[r2SCAN+rVV10] CF3COOH/TiN(100), clean surface, molecularly adsorbed at 0.86 per nm² (remark: at best metastable, as a reacted form is lower in r2SCAN+rVV10): shortest bond from adsorbate F to surface Ti = 2.50 Å, shortest bond from adsorbate O to surface Ti = 2.03 Å, shortest bond from adsorbate C to surface N = 1.46 Å, largest change in C-O bond length on adsorption = 0.180 Å, largest change in C-F bond length on adsorption = 0.041 Å, largest change in C-C bond length on adsorption = -0.006 Å